Calculated properties

Task: estimate the binary-encounter-Bethe (BEB) theory on Hartree-Fock orbitals with an ωB97M-V threshold result for gaseous AlCl2(StBu) (name: (tert-butanethiolato)dichloroaluminium) (remark: this method missed its lab check).
Answer: maximum total EI cross section 22.1 Å²

Q: What does binary-encounter-Bethe (BEB) theory on G0W0 levels//ωB97X-D3(BJ) give for gaseous WCl5(NEt2) (name: pentachloro(diethylamido)tungsten) (remark: not checked against measurements)?
A: The maximum total EI cross section is 36.6 Å² and the peak position of the electron-impact ionization cross section is 70 eV.

Task: estimate the binary-encounter-Bethe (BEB) theory on Hartree-Fock orbitals with an ωB97M-V threshold result for gaseous AsOBr2 (name: dibromooxoarsenic) (remark: this method missed its lab check; its ionization threshold is unsure).
Answer: maximum total EI cross section 11.6 Å²

Task: estimate the binary-encounter-Bethe (BEB) theory on G0W0 levels//ωB97X-D3(BJ) result for gaseous ZnCl (name: zinc monochloride) (remark: this method missed its lab check).
Answer: maximum total EI cross section 6.95 Å²

Q: What does binary-encounter-Bethe (BEB) theory on G0W0 levels//ωB97X-D3(BJ) give for gaseous SiCl(OH)3 (name: chlorotrihydroxysilane) (remark: this method missed its lab check)?
A: The maximum total EI cross section is 11.5 Å².

Task: estimate the binary-encounter-Bethe (BEB) theory on G0W0 levels//ωB97X-D3(BJ) result for gaseous Co(CO)(NO)(N2) (name: carbonyl(dinitrogen)(nitrosyl)cobalt) (remark: not checked against measurements; spin-contaminated).
Answer: maximum total EI cross section 13.5 Å² and peak position of the electron-impact ionization cross section 100 eV

Task: estimate the binary-encounter-Bethe (BEB) theory on G0W0 levels//ωB97X-D3(BJ) result for gaseous CF3CF2CH3 (name: 1,1,1,2,2-pentafluoropropane) (remark: this method missed its lab check).
Answer: maximum total EI cross section 11.4 Å²

Task: estimate the binary-encounter-Bethe (BEB) theory on G0W0 levels//ωB97X-D3(BJ) result for gaseous Mo(iPrCp)H2 (name: dihydrido(isopropylcyclopentadienyl)molybdenum) (remark: not checked against measurements).
Answer: maximum total EI cross section 27.5 Å² and peak position of the electron-impact ionization cross section 70 eV

Task: estimate the binary-encounter-Bethe (BEB) theory on Hartree-Fock orbitals with an ωB97M-V threshold result for gaseous SbH(tBu)2 (name: bis(tert-butyl)hydridoantimony) (remark: this method missed its lab check).
Answer: maximum total EI cross section 26.2 Å²

Q: What does binary-encounter-Bethe (BEB) theory on G0W0 levels//ωB97X-D3(BJ) give for gaseous MoCpCl2 (name: dichloro(cyclopentadienyl)molybdenum) (remark: not checked against measurements)?
A: The maximum total EI cross section is 24.3 Å² and the peak position of the electron-impact ionization cross section is 70 eV.

Task: estimate the binary-encounter-Bethe (BEB) theory on G0W0 levels//ωB97X-D3(BJ) result for gaseous Rh(O)H (name: hydridooxorhodium) (remark: not checked against measurements).
Answer: maximum total EI cross section 8.22 Å² and peak position of the electron-impact ionization cross section 82 eV

Q: What does binary-encounter-Bethe (BEB) theory on Hartree-Fock orbitals with an ωB97M-V threshold give for gaseous SnF4(SMe2) (name: (dimethyl sulfide)tetrafluorotin) (remark: this method missed its lab check)?
A: The maximum total EI cross section is 14.2 Å².